DFT-r2SCAN gives the Ti-B pair (Ti on Mo's site and interstitial B) in Mo (Im-3m) (108-site supercell, 4.81 Å apart, sharing 1 host neighbour, B beside 6 Mo) (remark: not checked against measurements; the interaction reaches far, so further shells and periodic images may matter) a pair binding energy (positive when binding is favorable) of 0.098 eV. HSE06+rVV10 on r2SCAN+rVV10 geometries gives one Sc atom on free-standing monolayer 1T-HfS2 with one S vacancy in the upper face (remark: the same calculation in r2SCAN+rVV10 missed its lab check; a site away from the opening is lower) a −ΔE_ads at the most stable site, relative to the free atom of 4.11 eV and a relative energy of the deepest site (zero: adatom on pristine sheet) of -0.28 eV. RPBE on r2SCAN+rVV10 geometries predicts that one Nb atom on suspended single-layer 1H-WS2 with a vacancy cluster of one W plus its six nearest-neighbour S atoms (remark: the same calculation in r2SCAN+rVV10 missed its lab check; includes a lasting relaxation of the sheet; the empty opening is metastable) has a −ΔE_ads at the most stable site, relative to the free atom of 8.45 eV, a transition-state energy for penetration relative to the free atom of -8.09 eV, a relative energy of the deepest site (zero: adatom on pristine sheet) of -6.85 eV and a transition-state energy of through-layer migration, adatom on the pristine layer as reference of -6.49 eV. r2SCAN+rVV10 predicts that an isolated O atom on unsupported graphene with a DV defect (remark: barely checked against measurements) has an energy required to remove the atom from its most stable site to the free-atom state of 7.22 eV, an energy relative to ½ O2, at its deepest site of -4.41 eV and a ΔE vs a pristine-sheet adatom (deepest site) of -5.42 eV. RPBE-D3(0) on r2SCAN+rVV10 geometries predicts that one Br atom on free-standing graphene with a divacancy whose 4 rim atoms are replaced by N and O in turn (remark: barely checked against measurements) has an energy required to remove the atom from its most stable site to the free-atom state of 0.98 eV, an energy relative to ½ Br2, at its deepest site of 0.13 eV and a ΔE vs a pristine-sheet adatom (deepest site) of -0.18 eV. RPBE on r2SCAN+rVV10 geometries gives one Ca atom on free-standing pristine monolayer InSe (remark: the same calculation in r2SCAN+rVV10 missed its lab check; may not be converged; a lower state that displaces an atom of the sheet isn't counted) a −ΔE_ads at the most stable site, relative to the free atom of 0.95 eV. rev-vdW-DF2 on r2SCAN+rVV10 geometries predicts that one Ca atom on suspended single-layer 1T-TiS2 with a closest-spaced pair of V_S, one per face (remark: the same calculation in r2SCAN+rVV10 missed its lab check; includes a lasting relaxation of the sheet; the empty opening is metastable) has a −ΔE_ads at the most stable site, relative to the free atom of 4.20 eV and a relative energy of the deepest site (zero: adatom on pristine sheet) of 0.41 eV. RPBE on rescaled r2SCAN geometries predicts that the complex formed by two interstitial carbon atoms in cubic RuAl (Pm-3m) (CsCl structure type, 108-site supercell model, r = 1.51 Å, 3 common host neighbors, both C atoms next to 2 Al and 4 Ru) (remark: not checked against measurements) has a pair binding energy (positive when binding is favorable) of -0.395 eV. PBEsol on rescaled r2SCAN geometries predicts that the N-O interstitial pair in hexagonal Ru (P6_3/mmc) (supercell of 96 sites, pair distance 2.23 Å, 1 shared host neighbour, N with 4 and O with 4 neighbouring Ru) (remark: not checked against measurements) has a pair binding energy (positive when binding is favorable) of -1.157 eV. RPBE on rescaled r2SCAN geometries predicts that the C-O interstitial pair in cubic W (Im-3m) (supercell: 108 sites, separation: 2.51 Å, shared host neighbors: 2, W neighbors: 6 for C, 4 for O) (remark: not checked against measurements; the interaction reaches far, so further shells and periodic images may matter) has a pair binding energy (positive when binding is favorable) of 0.537 eV. r2SCAN+rVV10 gives one Nb atom on suspended single-layer 1T-ZrS2 with a closest-spaced pair of V_S, one per face (remark: this method missed its lab check; includes a lasting relaxation of the sheet; the empty opening is metastable) a −ΔE_ads at the most stable site, relative to the free atom of 5.34 eV, a transition-state energy for penetration relative to the free atom of -3.69 eV, a most favorable site energy measured from bulk niobium of 1.43 eV, an energy relative to bulk Nb at the transition state for passing through of 3.07 eV, a relative energy of the deepest site (zero: adatom on pristine sheet) of -0.34 eV and a transition-state energy of through-layer migration, adatom on the pristine layer as reference of 1.31 eV. r2SCAN+rVV10 gives one N atom on a free-standing graphene sheet with the six carbons of one ring removed (remark: barely checked against measurements) an energy required to remove the atom from its most stable site to the free-atom state of 6.70 eV, an energy relative to ½ N2, at its deepest site of -1.93 eV and a ΔE vs a pristine-sheet adatom (deepest site) of -6.25 eV. PBEsol on rescaled r2SCAN geometries predicts that interstitial C paired with Ti substituting for Co in cubic Co (Fm-3m) (supercell with 108 lattice sites) (remark: not checked against measurements) has a binding energy (most stable structure identified, positive for attraction and negative for repulsion) of 0.121 eV. r2SCAN+rVV10 predicts that one Si atom on an unsupported h-BN monolayer with a 21.8° misorientation tilt boundary of five- and seven-membered rings bearing B–B bonds (relaxed defect with distinct sides, one designated upper) (remark: barely checked against measurements) has an energy required to remove the atom from its most stable site to the free-atom state of 1.46 eV and a ΔE vs a pristine-sheet adatom (deepest site) of -0.72 eV. r2SCAN+rVV10 predicts that one S atom on free-standing monolayer 1H-MoS2 with O in place of one S of the upper face (remark: barely checked against measurements; a lower state that displaces an atom of the sheet isn't counted) has an energy required to remove the atom from its most stable site to the free-atom state of 1.99 eV and a ΔE vs a pristine-sheet adatom (deepest site) of 0.01 eV. RPBE on r2SCAN+rVV10 geometries gives one Hf atom on suspended single-layer 1H-WSe2 with a vacancy cluster of one W plus its six nearest-neighbour Se atoms (remark: the same calculation in r2SCAN+rVV10 missed its lab check; includes a lasting relaxation of the sheet; the empty opening is metastable) a −ΔE_ads at the most stable site, relative to the free atom of 8.22 eV and a relative energy of the deepest site (zero: adatom on pristine sheet) of -7.23 eV. r2SCAN+rVV10 gives single Sn atom on freestanding monolayer 1H-MoTe2 with a V_Mo defect (remark: this method missed its lab check) a −ΔE_ads at the most stable site, relative to the free atom of 4.20 eV, a transition-state energy for penetration relative to the free atom of -2.27 eV, a most favorable site energy measured from bulk tin of -0.81 eV, an energy relative to bulk Sn at the transition state for passing through of 1.12 eV, a relative energy of the deepest site (zero: adatom on pristine sheet) of -3.00 eV and a transition-state energy of through-layer migration, adatom on the pristine layer as reference of -1.06 eV. DFT-r2SCAN gives the F-O pair (F off-centre on a vacant Ir site and O off-centre on a vacant Ir site) in Ir (Fm-3m) (108-site supercell, 2.56 Å apart, on lattice sites 2.72 Å apart, sharing no host neighbours, F beside 2 Ir, O beside 3 Ir) (remark: this method missed its lab check on indium's pairs in Cu and Ag; may include binding to the vacancies beside the guests; the interaction reaches far, so further shells and periodic images may matter) a pair binding energy (positive when binding is favorable) of 1.393 eV. RPBE on rescaled r2SCAN geometries gives the Ti-O pair (Ti on Rh's site and interstitial O) in Rh (Fm-3m) (108-site supercell, 3.19 Å apart, sharing 2 host neighbours, O beside 4 Rh) (remark: not checked against measurements; the interaction reaches far, so further shells and periodic images may matter) a pair binding energy (positive when binding is favorable) of -0.039 eV.